First-principles data

According to DFT-HSE06, CsNiPu2S4 in Cmcm has a calculated smallest direct band-gap energy E_g,dir of 0.61 eV.
At the DFT-HSE06 level, CaZnAsBr in R-3m shows a calculated smallest direct band-gap energy E_g,dir of 1.71 eV and a calculated E_g^SOC of 1.63 eV.
According to DFT-HSE06, tetragonal Na5Sm4Si4O16F in I-4 (remark: 4f levels left out) has a calculated smallest direct band-gap energy E_g,dir of 6.51 eV.
At the DFT-HSE06 level, monoclinic Ba3Si2As4 in C2/c shows a calculated smallest direct band-gap energy E_g,dir of 1.40 eV and a calculated E_g^SOC of 1.31 eV.
At the DFT-HSE06 level, rhombohedral CoIn(BO3)2 in R-3 shows a calculated smallest direct band-gap energy E_g,dir of 4.37 eV and a calculated E_g^SOC of 4.34 eV.
According to DFT-r2SCAN, monoclinic silver zirconium fluoride (Ag2ZrF6) in C2/c has a calculated smallest direct band-gap energy E_g,dir of 2.78 eV.
At the DFT-HSE06 level, Al2TeO6 in Pnnm shows a calculated smallest direct band-gap energy E_g,dir of 5.02 eV, a calculated E_g^SOC of 5.02 eV and a calculated SOC-corrected minimum direct gap of 5.02 eV.
At the DFT-HSE06 level, rhombohedral Mn(SO4)2 (manganese(IV) sulfate) in R3 shows a calculated smallest direct band-gap energy E_g,dir of 2.05 eV.
According to r2SCAN+rVV10, tetragonal Rb2OsCl4F2 in I4/mmm has a calculated smallest direct band-gap energy E_g,dir of 0.93 eV and a calculated E_g^SOC of 0.64 eV.
At the DFT-HSE06 level, rhombohedral calcium mercury bromide (CaHgBr2) in R-3m shows a calculated smallest direct band-gap energy E_g,dir of 4.05 eV, a calculated E_g^SOC of 3.67 eV and a calculated SOC-corrected minimum direct gap of 3.96 eV.
According to DFT-HSE06, Fe2TeO6 in P42/mnm has a calculated smallest direct band-gap energy E_g,dir of 3.34 eV and a calculated E_g^SOC of 3.31 eV.
At the DFT-HSE06 level, monoclinic calcium lanthanum niobium oxide (Ca2LaNbO6) in Pc shows a calculated smallest direct band-gap energy E_g,dir of 5.29 eV and a calculated E_g^SOC of 5.09 eV.